Calculated properties

mullite-type Bi<sub>2</sub>Ga<sub>4</sub>O<sub>9</sub>
functional: r2SCAN+rVV10
G-modulus: 58 GPa
modulus of elasticity: 148 GPa

Ca<sub>2</sub>V<sub>3</sub>O<sub>8</sub> (C2/m)
functional: r2SCAN+U
G-modulus: 58 GPa
modulus of elasticity: 151 GPa

SrCa<sub>2</sub>Sb<sub>2</sub> (P-3m1)
functional: r2SCAN meta-GGA
G-modulus: 19 GPa
modulus of elasticity: 47 GPa

γ-In<sub>2</sub>Se<sub>3</sub>
functional: r2SCAN+rVV10
G-modulus: 14 GPa
modulus of elasticity: 35 GPa

LiP (P2<sub>1</sub>/c)
functional: r2SCAN meta-GGA
G-modulus: 29 GPa
modulus of elasticity: 70 GPa

K<sub>3</sub>Ca<sub>2</sub>SbO<sub>6</sub> (C2/m)
functional: r2SCAN meta-GGA
G-modulus: 48 GPa
modulus of elasticity: 119 GPa

LiV<sub>2</sub>N<sub>3</sub> (C2/m)
functional: r2SCAN meta-GGA
G-modulus: 183 GPa
modulus of elasticity: 437 GPa

Y<sub>2</sub>Co<sub>2</sub>Al (Immm)
functional: r2SCAN meta-GGA
G-modulus: 36 GPa
modulus of elasticity: 95 GPa